DFT (PBEsol) predicts that sulfur diffusion along the Σ5 (310)[001] symmetric tilt grain boundary in fcc gold (remark: the same calculation in r2SCAN missed its lab check) has a relative energy of substitutional S, referenced to the most stable S state there of 0.00 eV, a relative stability of the S_Au–V_Au pair (energy above the most stable S state there) of 0.17 eV and a S interstitial(cy) energy relative to the S ground-state configuration there of 0.66 eV.

DFT (PBEsol) predicts that S diffusion along the coincidence interface of Rh(111) with N-terminated TiN(111) (matched at 16:13 surface cells, rotated by 13.9°, TiN strained by -0.4% and -0.4%) (remark: the same calculation in r2SCAN missed its lab check; an idealized interface) has a relative energy of substitutional S, referenced to the most stable S state there of 0.00 eV and a relative stability of the S_Rh–V_Rh pair (energy above the most stable S state there) of 0.53 eV.

r2SCAN meta-GGA gives S diffusion along the coincidence interface of Cu(111) with N-terminated wurtzite AlN(000-1) (commensurate 13:9 interface supercell, rotated 13.9°, AlN strained -2.2%/-2.2%) (remark: this method missed its lab check; an idealized interface; the cell's two interfaces act on each other across the thin layer) a relative energy of substitutional S, referenced to the most stable S state there of 0.01 eV, a relative stability of the S_Cu–V_Cu pair (energy above the most stable S state there) of 0.15 eV and a S interstitial(cy) energy relative to the S ground-state configuration there of 0.00 eV.